{"formula": "Cu2CoHfSe4", "sg": "I-42m", "xc": "LDA", "density of states within about 0.2 eV of the Fermi level [states/eV per atom]": 0.584, "spin polarisation near the Fermi level [%]": -97.39, "largest spin moment on one atom [μB]": 2.105}
{"formula": "Ga3MgNi4", "sg": "R-3m", "case": "at 2 GPa", "xc": "r²SCAN", "density of states within about 0.2 eV of the Fermi level [states/eV per atom]": 0.422}
{"formula": "InP", "sg": "Pm-3m", "xc": "HSE12s", "remark": "doubtful: the k-mesh, or the interpolation on it, may be too coarse", "density of states within about 0.2 eV of the Fermi level [states/eV per atom]": 0.541}
{"formula": "TaFeGa5", "sg": "P4/mmm", "case": "-2.25% biaxial strain in the (001) plane, other dimensions held", "xc": "GGA-PBEsol", "remark": "doubtful: the k-mesh, or the interpolation on it, may be too coarse", "density of states within about 0.2 eV of the Fermi level [states/eV per atom]": 0.462}